Calculated properties

hexagonal Se$_2$V (P-6m2) by r2SCAN+D3(BJ) => highest spin magnetic moment among all atomic sites 1.103 Bohr magnetons
tetragonal Bi$_8$Rh$_3$Y$_4$ (P-4m2), point defect Rh$_\text{Bi}^{0}$ (site 3 of 4), supercell size: 30 atoms, reference: pure elements by DFT-LDA (remark: doubtful: it includes the strain energy of another functional's geometry) => energy of formation 2.5 eV
monoclinic Ge$_3$Si$_3$Ta$_2$W (C2), point defect V$_\text{Ta}^{0}$, supercell size: 27 atoms, reference: pure elements by optB88-vdW (remark: doubtful: it includes the strain energy of another functional's geometry) => energy of formation 1.8 eV
Pd5Ag4 (I4/mmm) by DFT (PBEsol) => lowest zone-centre optic mode frequency (negative when imaginary) 112.4 cm^-1
monoclinic AcLaTe$_4$Tl$_2$ (P2/m) by HSE06 hybrid DFT => arithmetic mean of the Voigt and Reuss shear moduli 16.22 GPa, Hill-averaged Young's modulus 40.76 GPa, Hill-averaged Poisson ratio 0.257, longitudinal acoustic velocity (polycrystalline average) 2.708 km/s, v$_t$ (polycrystal) 1.549 km/s, Debye temperature (elastic) 150.5 K
trigonal As$_2$Ca$_2$Sr (P-3m1), point defect Bi$_\text{Ca}$, site fraction 1/12 by optB88-vdW (remark: doubtful: it includes the strain energy of another functional's geometry) => substitution energy E$_{sub}$ 2.5 eV
trigonal In$_2$N$_6$Sc$_3$Y (P3m1), point defect P$_\text{N}$ (site 1 of 6), site fraction 1/24 by SevenNet-0 (machine-learned potential) => substitution energy E$_{sub}$ 2.3 eV
hexagonal Ca$_6$GePd$_2$(10-10) surface (P-62m), thickness t = 13.4 Å by BEEF-vdW (remark: doubtful: it includes the strain energy of another functional's geometry) => specific surface energy 0.6 J/m²
trigonal CO$_2$Zr$_6$ (P-31m) by HSE06 hybrid DFT => heat of formation -1.5 eV per atom
In4Ga2AlP7 (R3m), neutral In vacancy (site 4 of 4), 42-atom cell by DFT-LDA => highest spin magnetic moment among all atomic sites 0.211 Bohr magnetons
tetragonal Ag$_2$NiO$_2$Se$_2$Sr$_2$(100) surface (I4/mmm), thickness t = 5.9 Å by DFT (PBEsol) (remark: doubtful: the cell's symmetry or starting geometry may have kept it from a lower structure) => specific surface energy 1.0 J/m²
rhombohedral AgBi$_6$In$_{12}$(10-11) surface (R-3), thickness t = 16.2 Å by r2SCAN meta-GGA => N(E) within ~0.2 eV of E$_F$ 0.434 states/eV per atom
hexagonal CoCuIn$_2$ (P6/mmm), point defect Sn$_\text{In}$ (next to 3 Co, 3 Cu and 3 In), site fraction 1/18 by r2SCAN+rVV10 => N(E) within ~0.4 eV of E$_F$ 0.373 states/eV per atom, spin polarization ratio near the Fermi energy -25.40 %, net spin magnetisation per cell 13.07 Bohr magnetons, highest spin magnetic moment among all atomic sites 1.631 Bohr magnetons
tetragonal CdMg$_2$N$_2$(110) surface (I4/mmm), thickness t = 8.8 Å by DFT-LDA => ionization potential 4.5 eV
Ag3Al4 (R3), neutral Al interstitial, 28-atom cell, Al-rich by vdW-DF2 (remark: doubtful: it includes the strain energy of another functional's geometry) => energy of formation 3.6 eV
cubic Cs$_2$H$_6$Si (Fm-3m), point defect Ga$_\text{Si}$, site fraction 1/8 by r2SCAN+D3(BJ) => net spin magnetisation per cell 1 Bohr magnetons, highest spin magnetic moment among all atomic sites 0.115 Bohr magnetons
cubic AsCu$_3$S$_4$ (P-43m), point defect Co$_\text{Cu}$, site fraction 1/12 by DFT (PBEsol) => lattice constant a 5.227 Å, average distance from the dopant site to its 4 nearest neighbors 2.140 Å, ΔV/V (per-atom volumes) 0.024 %
B2 MnPd, point defect Si$_\text{Pd}$, site fraction 1/16 by DFT (PBEsol) => substitution energy E$_{sub}$ 0.4 eV
YAu2Ga2 (I4/mmm) by optB86b-vdW => N(E) within ~0.2 eV of E$_F$ 0.457 states/eV per atom
low-pressure BMg$_3$N$_3$, point defect Zr$_\text{Mg}$ (3-fold site), site fraction 1/18 by r2SCAN meta-GGA => lattice constant a 3.615 Å, cell parameter along the c axis 15.50 Å, average distance from the dopant site to its 3 nearest neighbors 2.090 Å, ΔV/V (per-atom volumes) 1.304 %
monoclinic Hf$_3$PTe$_3$ (P2$_1$/m) by SevenNet-0 (machine-learned potential) => heat of formation -1.0 eV per atom
tetragonal Cl$_2$Fr$_4$O (I4/mmm) by HISS (remark: doubtful) => m$_h$* (harmonic average over directions) 0.853 m₀
monoclinic CoPtSe$_4$ (P2/m) by optPBE-vdW => bulk modulus B$_0$ 55 GPa
monoclinic CdHg$_3$Te$_5$Zn (C2) by HSE06 hybrid DFT => theoretical width of the largest electronic gap close to E$_F$ 0.506 eV, theoretical energy gap between occupied and unoccupied states 0.506 eV
orthorhombic Al$_2$Au$_3$ (Pnma) by r2SCAN meta-GGA => heat of formation -0.4 eV per atom
WIr2Ga (P4/mmm) by r2SCAN meta-GGA => atomic volume 14 Å^3/atom
Mg14ZnGa (P-6m2) by HSE06 hybrid DFT => N(E) within ~0.4 eV of E$_F$ 0.319 states/eV per atom
monoclinic Cu$_3$Zn (C2/m), point defect Cu$_\text{Zn}^{0}$, zinc-rich, 32 atoms/cell by vdW-DF-C09 (remark: doubtful: it includes the strain energy of another functional's geometry) => energy of formation 0.4 eV
tetragonal ordered In$_{0.25}$Ga$_{0.75}$N (I-42m), point defect Ga$_\text{In}^{0}$, supercell size: 32 atoms, reference: pure elements by r2SCAN meta-GGA => energy of formation -1.1 eV
ordered Cd$_{0.5}$Zn$_{0.5}$S, thin (110)-oriented layer, ~10 Å thick ({21-30} of the parent hexagonal lattice), outermost S replaced by Se by r2SCAN meta-GGA => CBM depth below vacuum 4.0 eV
orthorhombic Al$_6$As$_3$GaP$_4$ (Imm2), point defect Si$_\text{P}$ (site 2 of 2), site fraction 1/8 by r2SCAN meta-GGA => substitution energy E$_{sub}$ 2.8 eV
orthorhombic Hf$_6$MnN$_2$V (Amm2) by DFT-LDA => net magnetization 0.3 μB per atom